Calculated properties

- Au2 Cs1 Ga4 Pt1 in P4/mmm: r²SCAN+rVV10 density 9.07 g/cm^3, energy relative to competing phases 88 meV atom⁻¹, energy of cohesion 3.68 eV atom⁻¹, density of states at the Fermi level 0.36 per eV per atom